{"formula": "Y3CuAu3", "sg": "Imm2", "xc": "r2SCAN meta-GGA", "stiffness matrix element C44 [GPa]": 17.3, "stiffness matrix element C55 [GPa]": 9.0, "stiffness matrix element C66 [GPa]": 29.9}
{"formula": "La4CS3", "sg": "P2/c, monoclinic", "xc": "r2SCAN meta-GGA", "stiffness matrix element C11 [GPa]": 144, "stiffness matrix element C12 [GPa]": 49.1, "stiffness matrix element C13 [GPa]": 63.3, "stiffness matrix element C22 [GPa]": 141, "stiffness matrix element C23 [GPa]": 60.4, "stiffness matrix element C33 [GPa]": 129}
{"formula": "BaAs2Te2Se6", "sg": "P-1, triclinic", "xc": "r²SCAN+rVV10", "stiffness matrix element C11 [GPa]": 32.3, "stiffness matrix element C12 [GPa]": 17.8, "stiffness matrix element C13 [GPa]": 11.1, "stiffness matrix element C22 [GPa]": 35.5, "stiffness matrix element C23 [GPa]": 21.3, "stiffness matrix element C33 [GPa]": 43.0}
{"formula": "C7H10N2O2", "sg": "P-1", "xc": "r²SCAN+rVV10", "stiffness matrix element C24 [GPa]": 3.4, "stiffness matrix element C25 [GPa]": 2.7, "stiffness matrix element C26 [GPa]": 1.4, "stiffness matrix element C34 [GPa]": 9.2, "stiffness matrix element C35 [GPa]": 4.4, "stiffness matrix element C36 [GPa]": 3.7}